At the r2SCAN+rVV10 on r2SCAN geometries level, one impact of a neutral 5 eV Cl atom on Si(100)-(2×1), with one Cl on each dimer atom (incident along the normal, aimed at a point 0.1 Å from the highest Si atom, on a line that passes 0.75 Å from Cl 1.9 Å above the top and 0.10 Å from Si at the top, slab at 0 K) (remark: not checked against measurements; one trajectory, not a mean) shows a lasting energy change (of the relaxed slab holding the Cl and whatever left it, at rest, over the untouched slab and the free projectile) of -1.52 eV.